{"formula": "GaAlO3", "sg": "Cm", "case": "neutral Al vacancy (4-fold site), 30-atom cell", "xc": "PBEsol", "net μ_spin per cell [μB]": 3, "maximum site-projected spin moment [μB]": 0.622}
{"formula": "In2GaAlAs4", "sg": "Cm", "xc": "PBEsol", "cell volume per atom [A^3/atom]": 25}
{"formula": "ecandrewsite (zinc metatitanate)", "case": "(0001) slab, 9.2 Å film", "xc": "r2SCAN", "ionization potential [eV]": 6.6}
{"formula": "SnSiO4", "sg": "P2", "xc": "PBEsol", "formation energy from the elements [eV per atom]": -2.1}